trigonal BeCdSSe [P3m1] by MACE-MPA-0 (machine-learned potential) => arithmetic mean of the Voigt and Reuss shear moduli 22.85 GPa, Young's modulus E in the Hill approximation 60.57 GPa, elastic stiffness constant C$_{11}$ 72.28 GPa, elastic stiffness constant C$_{12}$ 38.65 GPa, elastic stiffness constant C$_{13}$ 45.17 GPa, elastic stiffness constant C$_{33}$ 147.2 GPa